Calculated properties

compound & symmetry & case & method & remark & surface energy [J/m²] \\
\hline
FeSbO₃(201) slab & Cmc2₁ & - & r2SCAN+U & may be polar & 0.74 \\
Rb₂SnTe₄(312̄) slab & C2/m & - & r2SCAN+rVV10 & - & 0.21 \\
SrCaMn2Bi2H2 & P4mm & (100) surface & r²SCAN & - & 0.82 \\
HgAsP(101) slab & P4₁2₁2 & - & r²SCAN & - & 0.45 \\
Hg₂As₃P(100) slab & Cm & - & r²SCAN & - & 0.13 \\
MoB₂Te₄(101̄5) slab & P6̄m2 & - & r2SCAN+rVV10 & may be polar & 0.75 \\
SrHgZn₄(213̄2) slab & P6̄m2 & - & r²SCAN & - & 0.82 \\
1T-Ta₂CS₂(0001) slab & - & - & r²SCAN & - & 0.04 \\
Hf2AlN MAX phase & P63/mmc & (10-10) surface & r²SCAN & - & 1.74 \\
K₃CuO₃(301) slab & P4₂/mnm & - & r2SCAN+U & perhaps lowered by a distortion & 0.53 \\
LiMoOBr2F3 & P-1 & (001) surface & r2SCAN+rVV10 & - & 0.11 \\
HgNiO₃(101̄4) slab & R3̄ & no spin & r2SCAN+U & may be polar & 1.05 \\